Calculated properties

compound; space group; system; method; remark; result
Ag2MgGeO4; Pc; (110) surface; r²SCAN; -; surface energy γ 0.77 J/m²
Hg2ZnTeS2 (100); Cmc21, #36; -; r²SCAN+rVV10; -; surface energy γ 0.32 J/m²
manganosite (manganous oxide); -; -; derived from the RPA on the spins' coupling (on r²SCAN+U's orbitals); -; absolute total-energy difference between ferromagnetic order and the most favorable alternative spin ordering in the random-phase approximation 69 meV per magnetic atom
TiCoPt; P4/nmm, #129; -; r²SCAN; the magnetic order is undecided; magnetic moment per atom 0.51 μ_B/atom
Nb3In2C; P4132, #213; -; r²SCAN; -; ΔEf -0.27 eV/atom
Sr2CuNiN2; P21/m, #11; -; r²SCAN; -; "shear modulus of elasticity 37 GPa; Young modulus 96 GPa"
CaAuAs (10-13); P63/mmc, #194; -; r²SCAN+rVV10; -; surface energy γ 0.95 J/m²
V3O6(AsO4); P-4, #81; -; r²SCAN+U; -; average volume per atom 12.3 Å^3/atom